Simulation summary

- pristine Cu(111), surface Cu atom (bonded to 9 Cu, and to N of the adsorbate; 0.2 Å above the adsorbate-free surface's top heavy atom; one of 2 alike) beside the adsorbed product of the step Ti(NMe2)4 → Ti(NMe2)3* + NMe2*, coverage 1.14 × 10¹⁴ cm⁻²: RPBE ΔSCF on r2SCAN+rVV10 geometries (remark: its lab check passed, but had no case like this; the product may have lower forms) Cu 2p3/2 XPS peak position on a Fermi-referenced binding-energy scale calibrated with one measured line 932.47 eV, ΔBE(Cu 2p3/2) vs. the substrate peak -0.34 eV